Calculated properties

With r²SCAN, we obtain for a dilute Cu impurity in tetragonal CoGa2 (P4/mmm) a heat of solution of Cu on Ga's site of 0.08 eV, a heat of solution of Cu on Ga's site at saturation of 0.20 eV, a change of volume by one atom of Cu on Ga's site of -2.1 Å³ and a binding energy of Cu on Ga's site with a vacancy of -0.13 eV.